Computed values

| formula | space group | functional | remark | mean atomic volume [Å³/atom] |
|---|---|---|---|---|
| Ga$_2$SiO | Fdd2, orthorhombic | DFT (PBEsol) | - | 17 |
| Hf$_2$Ti$_2$NiPd | Pmn2$_1$, orthorhombic | r2SCAN meta-GGA | - | 17 |
| Mg$_2$AlGa$_3$O$_8$ | R$\bar{3}$m, rhombohedral | HSE06 hybrid DFT | - | 10 |
| SnPtS$_2$Te$_2$ | Imm2, orthorhombic | optPBE-vdW | - | 27 |
| Sr$_2$PbGe$_2$ | Cmmm, orthorhombic | DFT (PBEsol) | - | 28 |
| KNaPdS$_2$ | Cmc2$_1$, orthorhombic | r2SCAN meta-GGA | - | 22 |
| IrRh$_2$Co$_4$ | Imm2, orthorhombic | MACE-MPA-0 (machine-learned potential) | - | 13 |
| SrGa$_5$ | P6/mmm, hexagonal | DFT (PBEsol) | - | 20 |
| CoVO$_4$ | C2/m, monoclinic | HSE06 hybrid DFT | - | 11 |
| Hf2Zr2V3Fe3W2 | R3m | DFT (PBEsol) | - | 15 |
| VW$_8$ | I4/mmm, tetragonal | PET-OMat-S (machine-learned potential) | - | 16 |
| Zr$_3$Pd$_2$NiAl$_3$ | P$\bar{6}$2m, hexagonal | MACE-MPA-0 (machine-learned potential) | doubtful: it relaxed to a cell whose proportions differ from the given one's by over 8% | 17 |
| HfMoO$_4$ | Cmmm, orthorhombic | PET-OMat-S (machine-learned potential) | - | 12 |
| In3Te2SeS | P-1 | r2SCAN meta-GGA | - | 28 |
| PdGaAl | I4mm | SevenNet-l3i5 (machine-learned potential) | - | 16 |
| Sn4Cd4S4TeSe3 | Fmm2 | MACE-MPA-0 (machine-learned potential) | - | 25 |
| In$_2$AlPAs$_2$ | Pm, monoclinic | PET-OMAD-S (machine-learned potential) | - | 25 |
| La2Mn2CGe2 | C2/m | r2SCAN meta-GGA | - | 19 |
| Ga3Al2N3P2 | R3m | r2SCAN meta-GGA | - | 14 |
| BaAuSbTe$_3$ | P2$_1$/m, monoclinic | PET-MAD-S 1.6+D3(BJ) (machine-learned potential) | - | 33 |
| KGaH | C2/m, monoclinic | r2SCAN meta-GGA | - | 22 |
| Rb$_3$Ag$_3$As$_2$ | R$\bar{3}$m, rhombohedral | DFT-LDA | - | 27 |
| CsKO$_8$Br$_2$ | R$\bar{3}$m, rhombohedral | r2SCAN meta-GGA | - | 18 |
| CaAu$_2$AgZn$_2$ | P$\bar{3}$m1, trigonal | PET-OMAD-S (machine-learned potential) | - | 18 |